Calculations on the (001) surface of Si (space group C2/m) (14.1 Å film, hydrogen-capped) with HSE06@PBE yield an ionization potential of 5.07 eV. With r2SCAN meta-GGA, we obtain for a (11-20)-oriented surface of AgLaO2 (space group P63/mmc) (7.7 Å film) an ionization potential of 4.44 eV. With DFT (PBE), we obtain for a (100)-oriented surface of W2Ti (space group Fmmm) (7.8 Å film) (remark: doubtful: it includes the strain energy of another functional's geometry) a surface energy γ of 3.08 J/m². Calculations on Mg3CaCl8 (space group C2/m) with PET-MAD-S 1.6+D3(BJ) (machine-learned potential) yield a formation energy from the elements of -2.35 eV/atom. Calculations on Hf_Ti in Cr3Si-type PtTi3 (1 in 24) with DFT (PBEsol) yield a DOS near EF (about ±0.4 eV) of 1.124 states/eV per atom. With DFT-LDA, we obtain for a (11-20)-oriented surface of Pb2SeTe (space group R-3m) (4.4 Å film) (remark: doubtful: it includes the strain energy of another functional's geometry) a surface energy γ of 0.41 J/m². With DFT-LDA, we obtain for K2Sn2O3 (space group R-3m) a density of 4.337 g/cc, a mean nearest-neighbor separation of 2.279 Å, an a-axis lattice constant of 5.924 Å, a c-axis lattice parameter of 13.74 Å and a mean K–neighbor distance (6 nearest neighbors) of 2.910 Å. In the lab, it shows a density of 3.98 g/cm³ (rhombohedral) and a = 6.001, c = 14.327 Å (rhombohedral, X-ray diffraction). Calculations on the (11-20) surface of BaSrF4 (space group R-3m) (6.4 Å film) with DFT (PBE) yield an ionization potential of 6.17 eV. Calculations on Li substituting for Cu (next to 9 Cu and 3 Ni) in NiAgCu2 (space group P21/m) (25% Li) with r2SCAN meta-GGA yield a DOS near EF (about ±0.4 eV) of 0.554 states/eV per atom. With r2SCAN meta-GGA, we obtain for a sheet of ScSbSe2Te (space group R3m) (1 layer) (remark: doubtful: it includes the strain energy of another functional's geometry) a formation energy from the elements of -0.89 eV/atom. With MACE-MPA-0 (machine-learned potential), we obtain for a (11-20)-oriented surface of ZnCd2MgO4 (space group P3m1) (5.1 Å film) a surface energy γ of 0.80 J/m². With rev-vdW-DF2, we obtain for a sheet of CuSnO2 (space group P4mm) (4 layers) (remark: doubtful) a cleavage energy Ecl of 0.29 J/m². With PW91, we obtain for Ni2MgO3 (space group P-3m1) a largest atomic spin magnetic moment of 1.580 μ_B. With HSE06@PBE, we obtain for the (10-10) surface of wurtzite AlN (space group P63mc) (8.1 Å film) an E_vac − E_CBM of 2.77 eV. Experiment gives AlN (P63mc) an electron affinity of 1.9 eV. With PW91, we obtain for a (110)-oriented surface of ZnHgCu2 (space group Pmmm) (8.6 Å film) a work function of 4.54 eV. Calculations on a (100)-oriented surface of NbTaN (space group P4/nmm) (4.7 Å film) with DFT-LDA yield a work function of 3.61 eV.